Task: estimate the DFT-r2SCAN result for Na2Sb2Ni2O7 [C2/m].
Answer: largest local magnetic moment (spin contribution) 1.860 μ_B

Q: What does WC give for hexagonal Gd2O3 [P-3m1] (+2% biaxial strain in the (0001) plane)?
A: The largest local magnetic moment (spin contribution) is 7.007 μ_B.

Q: What does WC give for a two-dimensional crystal of CuCl2 (uniaxial ΔL/L0 = +1.5% along the in-plane direction orthogonal to a shortest lattice vector)?
A: The largest local magnetic moment (spin contribution) is 0.057 μ_B.

Task: estimate the rev-vdW-DF2 result for FeZnTe2 [P-4m2] ((001) in-plane biaxial strain of +2.4%).
Answer: largest local magnetic moment (spin contribution) 2.765 μ_B, strain energy per atom 3.784 meV per atom and average in-plane stress (σxx + σyy)/2 (tensile > 0) 1.009 GPa

Q: What does PBE+U give for Rb2CaMnF6 [P4/mmm]?
A: The largest local magnetic moment (spin contribution) is 4.670 μ_B.

Task: estimate the HSEsol result for VNbO4 [I-4m2] (ferromagnetic (001) sheets with alternating magnetization).
Answer: largest local magnetic moment (spin contribution) 1.522 μ_B

Task: estimate the DFT (LDA) result for Rb2MnSe2 [Ibam] (+3.6% [010]/[100] shear strain).
Answer: largest local magnetic moment (spin contribution) 4.624 μ_B

Q: What does DFT-r2SCAN give for a two-dimensional crystal of CoCl2 (+2.4% in-plane biaxial strain)?
A: The largest local magnetic moment (spin contribution) is 2.620 μ_B, the strain energy per atom is 7.552 meV per atom and the avg. in-plane σ2D (tension > 0) is 1.325 N/m.

Task: estimate the DFT-PBE result for Os9Fe3B5 [Amm2].
Answer: largest local magnetic moment (spin contribution) 2.480 μ_B

Q: What does DFT-HSE06 give for Ba2FeTaO6 [P4/mmm] (P = 12 GPa)?
A: The largest local magnetic moment (spin contribution) is 4.216 μ_B.

Q: What does DFT-r2SCAN give for SrCa2Fe2O5 [Immm]?
A: The largest local magnetic moment (spin contribution) is 3.540 μ_B.

Task: estimate the HSEsol result for molysite (FeCl3) [R-3] (remark: not the ground state).
Answer: largest local magnetic moment (spin contribution) 4.109 μ_B
As measured, FeCl3 (R-3) has an ordered moment of 4.3 μB (for Fe, 4.2 K).